Calculated properties

| Formula | Symmetry | System | Method | Remark | Formation energy [eV] |
|---|---|---|---|---|---|
| silver nickel telluride AgNi₅Te₈ | I-4m2 | neutral Ag on the Ni site (4-fold site), 28-atom cell, from the pure elements | HSE06 | doubtful: it includes the strain energy of another functional's geometry | 0.09 |
| W₃NbSe₆Te₂ | P3m1 | neutral Nb on the Te site (site 1 of 2), 36-atom cell, from the pure elements | MS-B86bl | doubtful: it includes the strain energy of another functional's geometry | 2.78 |
| Mo-Ru-Rh-Co compound MoRuRhCo | Pm | neutral Co on the Mo site (site 1 of 2), 32-atom cell, from the pure elements | PET-OMat-S (machine-learned potential) | - | 1.30 |
| lanthanum ruthenium zinc carbide LaRu₂Zn₂C | P4/mmm | neutral C vacancy, 24-atom cell, from the pure elements | PET-MAD-S 1.6 (machine-learned potential) | - | 1.59 |
| chalcopyrite ZnGeSb₂ | - | neutral Sb vacancy, 32-atom cell, from the pure elements | HSE06 | doubtful: it includes the strain energy of another functional's geometry | 1.98 |
| palladium selenide Pd₅Se₈ | I-4m2 | neutral interstitial Se, 26-atom cell, Pd-rich | MACE-MPA-0 (machine-learned potential) | - | 1.02 |
| Ta4Nb4AsP7 | Cm | neutral Ta-on-Nb antisite (site 3 of 4), 32-atom cell, from the pure elements | PBEsol | - | 0.15 |
| Zr2Ni2Sn | P42/mnm | neutral Sn vacancy, 40-atom cell, from the pure elements | r²SCAN+rVV10 | doubtful: it includes the strain energy of another functional's geometry | 3.73 |
| InGa3AlN5 | R3m | neutral Ga vacancy (site 1 of 3), 40-atom cell, from the pure elements | r2SCAN | - | 6.93 |
| Mn₄GeS₈ | R-3m | neutral interstitial Ge, 26-atom cell, from the pure elements | PBEsol | - | 0.78 |
| Ga₃InN₂As₂ | P3m1 | neutral As vacancy (next to 3 Ga and 1 In), 32-atom cell, from the pure elements | r2SCAN | doubtful | 0.48 |
| Ge₆S₃SeTe₂ | P1 | neutral S vacancy (5-fold site), 24-atom cell, from the pure elements | HSE06 | doubtful: it includes the strain energy of another functional's geometry | 1.58 |
| yttrium aluminum sulfide Y₄AlS₃ | Cmmm | neutral Y vacancy (next to 2 Al and 4 S), 32-atom cell, from the pure elements | LDA | doubtful: it includes the strain energy of another functional's geometry | 2.96 |
| Ta5VC3 | P3m1 | neutral V-on-Ta antisite (site 3 of 5), 36-atom cell, from the pure elements | r2SCAN | - | 0.42 |
| Ta-Al compound TaAl₇ | Fm-3m | neutral Al on the Ta site, 64-atom cell, Al-rich | MACE-MPA-0 (machine-learned potential) | - | 0.03 |
| Al₄In₂PSb₅ | P1 | neutral P on the Al site (site 1 of 4), 24-atom cell, from the pure elements | HSE06 | doubtful: it includes the strain energy of another functional's geometry | 2.26 |
| Ca2Ir4Ga3Sn | P-4m2 | neutral Sn-on-Ir antisite (site 2 of 3), 30-atom cell, from the pure elements | AM05 | doubtful: it includes the strain energy of another functional's geometry | 0.84 |
| Sn₂Ge₄SeTe₅ | P1 | neutral Sn vacancy (next to 1 Se and 5 Te), 24-atom cell, from the pure elements | r2SCAN | doubtful: it includes the strain energy of another functional's geometry | 0.19 |
| Ti-Ta-Al compound TiTaAl₄ | I-4m2 | neutral interstitial N atom, 24-atom cell, from the pure elements | HSE06 | doubtful: it includes the strain energy of another functional's geometry | -0.49 |
| Sr-Mg-In compound Sr₂Mg₅In₃ | P-4m2 | neutral interstitial Sr, 30-atom cell, from the pure elements | optB88-vdW | doubtful: it includes the strain energy of another functional's geometry | 0.35 |
| Y-Fe-Al compound Y₂Fe₃Al | R-3m | neutral interstitial O atom, 24-atom cell, from the pure elements | HSE06 | doubtful: it includes the strain energy of another functional's geometry | -3.42 |
| KCuF3 | Pm-3m | neutral F vacancy, 40-atom cell, from the pure elements | r2SCAN | - | 3.21 |
| hafnium titanium sulfide HfTi₄S₁₀ | P-3m1 | neutral interstitial Ti, 60-atom cell, from the pure elements | OFR2 | doubtful: it includes the strain energy of another functional's geometry | -2.30 |
| Mg-Au-Bi compound Mg₈Au₃Bi₂ | Cmmm | neutral Mg vacancy (11-fold site), 26-atom cell, from the pure elements | HSE06 | doubtful: it includes the strain energy of another functional's geometry | 1.39 |
| Mn-Ag-Al compound Mn₂AgAl₃ | P4/mmm | neutral Ag on the Al site (next to 4 Ag, 4 Al and 4 Mn), 24-atom cell, from the pure elements | r2SCAN | - | 0.67 |
| Sr-Rh-Zn-In compound SrRhZnIn | R3m | neutral In on the Zn site, 32-atom cell, from the pure elements | HSE06 | doubtful: it includes the strain energy of another functional's geometry | -0.06 |
| Sr-Ca-Pt compound SrCa₃Pt | Pm-3m | neutral Sr on the Pt site, 40-atom cell, from the pure elements | vdW-DF-cx | doubtful: it includes the strain energy of another functional's geometry | 4.26 |
| gold aluminum sulfide AuAlS₂ | R-3m | neutral interstitial Ar atom, 64-atom cell, from the pure elements | MS1 | doubtful: it includes the strain energy of another functional's geometry | 2.96 |
| sodium mercury selenide NaHgSe | C2/m | neutral Na on the Hg site, 24-atom cell, from the pure elements | PBEsol | - | -0.12 |
| Hg6SeTe5 | P2 | neutral Te vacancy (site 1 of 3), 24-atom cell, from the pure elements | WC | doubtful: it includes the strain energy of another functional's geometry | 2.64 |
| lithium fluoride | I4/mmm | neutral Li vacancy, under -1.6% of biaxial strain in the (001) plane, 32-atom cell, F-rich | PBEsol+D3(BJ) | doubtful: it includes the strain energy of another functional's geometry | 1.04 |
| YIn3Te4 | R-3m | neutral Te vacancy (next to 3 In and 3 Y), 32-atom cell, from the pure elements | r2SCAN | - | 2.88 |